Computed values

Crystal  Symmetry  Case  Functional  Remark  Result
ZnSF  C2  -  r2SCAN+D3(BJ)  -  mean electronic relative permittivity 3.203; long-wavelength refractive index (mean over directions) 1.790
scheelite-type GdO4V  -  -  HSEsol  -  computed band gap 4.5 eV
CuGa2Ta  P4/mmm  -  LDA  -  formation energy -0.2 eV per atom
CaMgSe2  R-3m  -  EV93  -  hole mass (harmonic mean over directions) 0.463 m_e
AsCoO4  C2/m  biaxial ε_∥ = +2.4%, (100) plane  MACE-MPA-0+D3(BJ) (machine-learned potential)  -  lowest optical phonon at the zone centre (negative if imaginary) 176.8 cm⁻¹
In4NiPd  P4/mmm  -  HSE06  -  volume 21 Å³ per atom
AgCoTi  I4mm  -  HSE06  doubtful: differences from other cells or methods may come from unequal k-meshes, smearings or other settings  lowest optical phonon at the zone centre (negative if imaginary) 147.5 cm⁻¹
AlGaP2  I-42d  biaxial ε_∥ = +1.5%, (001) plane  PBEsol on HSE06 bands + spin-orbit coupling  -  electron mobility at 300 K (mean over directions) 436.2 cm²/(V s); electron mobility at 300 K (in the strained plane, on average) 582.0 cm²/(V s); electron mobility at 300 K (normal to the strained plane) 144.6 cm²/(V s); hole mobility at 300 K (mean over directions) 292.7 cm²/(V s); hole mobility at 300 K (in the strained plane, on average) 253.8 cm²/(V s); hole mobility at 300 K (normal to the strained plane) 370.6 cm²/(V s)
Ge2SbScSe5  P3m1  -  optB88-vdW  -  volume 27 Å³ per atom
Ge6PbSi  I-4  biaxial ε_∥ = +2%, (001) plane  r2SCAN+SOC  -  density of states within about 0.2 eV of the Fermi level 0.018 states/eV per atom; energy relative to the unstrained cell 6.912 meV/atom; mean in-plane stress, positive in tension 2.207 GPa
Ga2NSb  Pmc2_1  ε_[100] = +1.2%, uniaxial  r2SCAN+SOC  -  density of states within about 0.2 eV of the Fermi level 0.152 states/eV per atom
BaN3Tc  Cmcm  -  r²SCAN  -  density 5.672 g/cm³; mean distance to the nearest neighbour 1.820 Å; lattice constant a 4.261 Å; lattice constant b 13.10 Å; lattice constant c 5.817 Å; mean distance from the Tc site to its 4 nearest neighbours 1.899 Å
AlGe2Sb  I-42d  +1.6% biaxial strain in (001), no Poisson relaxation  HSE06  -  computed smallest direct gap 0.629 eV; energy relative to the unstrained cell 5.596 meV/atom; mean in-plane stress, positive in tension 2.044 GPa
O6PdPt2Sr  Cmmm  biaxial ε_∥ = +3%, (100) plane  HSE06  doubtful  computed band gap 1.2 eV
Ca3CuSn2  P4/mmm  -  SevenNet-l3i5 (machine-learned potential)  -  volume 26 Å³ per atom
GeLa3  I4/mmm  -  BEEF-vdW  -  computed band gap 0.0 eV
α-Bi2SeO5  Aem2  -  HSE06+D3(BJ)  -  computed smallest direct gap 4.134 eV
HgSe2Zn  P3m1  -  PBEsol  -  elastic constant C44 16.26 GPa; Poisson's ratio (Hill average) 0.351; longitudinal speed of sound in a polycrystal 3.415 km/s; transverse speed of sound in a polycrystal 1.637 km/s; elastic Debye temperature 186.2 K
AgGe2IrMg4  P-6m2  -  MACE-MPA-0 (machine-learned potential)  without LO-TO splitting  highest zone-center phonon frequency 319 cm⁻¹
PdPtH6  R-3  -0.8% biaxial strain in the (10-10) plane  PBEsol  -  volume 8 Å³ per atom
Rb2OsO2F4  C2/m  -  PBEsol  -  lowest optical phonon at the zone centre (negative if imaginary) 62.69 cm⁻¹
AsAu2Ca2P  P3m1  at 4 GPa  r²SCAN  -  lowest optical phonon at the zone centre (negative if imaginary) 23.42 cm⁻¹
Br4CsGeRb  I4mm  biaxial ε_∥ = -2%, (110) plane  evGW0@r2SCAN  -  computed smallest direct gap 2.328 eV
Ag4CsKRb2S4  C2/m  biaxial ε_∥ = +2%, (100) plane  GLLB-SC  -  computed band gap 1.4 eV